tetragonal ordered Mg0.2Hg0.8Se0.4Te0.6 [I-4m2] by DFT-HSE06 => calculated smallest direct gap 0.395 eV, hole mass (harmonic mean over directions) 0.110 m_e
orthorhombic ordered Ge0.2Si0.8 [Imm2] by HLE16 => calculated smallest direct gap 1.708 eV
orthorhombic Ba4P2O [Cmce], biaxial ε_∥ = +1%, (001) plane by DFT-HSE06 => calculated smallest direct gap 1.591 eV, energy relative to the unstrained cell 1.202 meV/atom, mean in-plane stress, positive in tension 0.600 GPa
Rb3Li2I5 [Immm] by r²SCAN+D3(BJ) => calculated smallest direct gap 4.213 eV
monoclinic KBr2 (potassium bromide) [C2/m], biaxial ε_∥ = +1.5%, (100) plane by DFT-HSE06 => calculated smallest direct gap 3.418 eV, energy relative to the unstrained cell 0.244 meV/atom, mean in-plane stress, positive in tension 0.179 GPa
monoclinic ordered In0.5Ga0.5S0.5Se0.5 [Cm], ε_biax = -2.25% in the (001) plane, all other strains zero by HSE06+D3(BJ) => calculated smallest direct gap 2.586 eV
orthorhombic ordered Ga0.75Al0.25P0.5Sb0.5 [Cmm2], +3% [001] uniaxial strain by GW (G₀W₀@HSE06) => calculated smallest direct gap 1.037 eV
trigonal Cs2PdF6 (cesium palladium fluoride) [P-3m1], under 10 GPa by DFT-PBEsol => calculated smallest direct gap 2.328 eV
trigonal BaCd2O3 (barium cadmium oxide) [P-3m1] by PBEsol+D3 => calculated smallest direct gap 0.848 eV
monoclinic ordered In0.2Ga0.4Al0.4As [Cm] by DFT-HSE06 => calculated smallest direct gap 1.557 eV
CdZn2Se3 [Imm2] by LDA (VWN) => calculated smallest direct gap 0.669 eV
tetragonal AlBAs2 [P-4m2], biaxial ε_∥ = +1.5%, (001) plane by RS-DDH => calculated smallest direct gap 1.145 eV
ScIn2N3 [Cmc21], on the lattice of ScGa2N3 by DFT (LDA) => calculated smallest direct gap 1.688 eV
cubic YScF6 (yttrium scandium fluoride) [Fm-3m], lattice parameters set to YGaF6 values by DFT (LDA) => calculated smallest direct gap 7.373 eV
zinc-blende Si0.5Ge0.5, +2.4% shear, axes [001] and [110] by GFN1-xTB (tight binding) => calculated smallest direct gap 1.784 eV
trigonal ZrSn2S3Se3 [P3m1], biaxial ε_∥ = +1%, (0001) plane by TASK => calculated smallest direct gap 1.678 eV